Task: estimate the r2SCAN meta-GGA result for a PdIrMg4Si2(10-10) slab (space group P-6m2, No. 187) (a half-occupied layer of Si termination above Mg2Pd).
Answer: work function 4.24 eV

Task: estimate the r2SCAN meta-GGA result for an ordered Sr0.5Ca1.5Sn(011) slab (space group Pmc21, No. 26) (Ca termination above Sn and Ca).
Answer: work function 2.90 eV

Task: estimate the r2SCAN meta-GGA result for the (101) surface of Mg7Zr (space group I4/mmm) (ending in Mg over Mg, Mg, Mg and Zr).
Answer: work function 3.54 eV

Q: What does r2SCAN meta-GGA give for the (10-10) surface of Ba6PdAg (space group P-31c) (ending in Ba4Ag over Ba4Pd2)?
A: The work function is 2.39 eV.

Task: estimate the r2SCAN meta-GGA result for the (100) surface of LaIr4B4 (space group P42/n) (ending in half a plane of La over Ir).
Answer: work function 3.11 eV

Q: What does r2SCAN+rVV10 give for the (10-11) surface of Sn3Te4 (space group R-3m) (ending in Te over Sn and Te)?
A: The work function is 4.87 eV.

Task: estimate the r2SCAN meta-GGA result for a ZnPt3Sr2Ge4(001) slab (space group P-4m2, No. 115) (Ge termination above PtZn).
Answer: work function 4.68 eV

Task: estimate the r2SCAN meta-GGA result for an Ir3La2Ge5(110) slab (space group Ibam, No. 72) (a half-occupied layer of La termination above Ge).
Answer: work function 3.51 eV

Q: What does r2SCAN meta-GGA give for a FeB-type manganese monoboride(001) slab (MnB termination above MnB)?
A: The work function is 4.65 eV.

Q: What does r2SCAN meta-GGA give for the (0001) surface of Sc4Pt3Zn (space group R-3m) (ending in Sc over Pt)?
A: The work function is 2.66 eV.

Q: What does r2SCAN meta-GGA give for a Cu2LaGe2(101) slab (space group I4/mmm, No. 139) (Cu termination above Ge)?
A: The work function is 4.79 eV.

Q: What does r2SCAN meta-GGA give for a Zn3Ti3N(111) slab (space group Fd-3m, No. 227) (3 Zn termination above 3 Ti)?
A: The work function is 4.36 eV.

In the lab, Fe3O4 (magnetite, Fd-3m) shows a work function of 5.2 eV (approximate value).
Task: estimate the r2SCAN meta-GGA result for an inverse spinel iron(II,III) oxide(100) slab (Fe2O4 termination above Fe).
Answer: work function 4.84 eV

Q: What does r2SCAN meta-GGA give for a V7S8(110) slab (space group P-1, No. 2) (a half-occupied layer of V termination above 2 S, V, VS2 and 2 V)?
A: The work function is 4.14 eV.

Q: What does r2SCAN meta-GGA give for the (210) surface of ZrP2 (space group Pnma) (ending in Zr over 2 P)?
A: The work function is 4.12 eV.

Q: What does r2SCAN meta-GGA give for an In5Co2Zr4(10-1) slab (space group P2/m, No. 10) (In termination above In)?
A: The work function is 4.51 eV.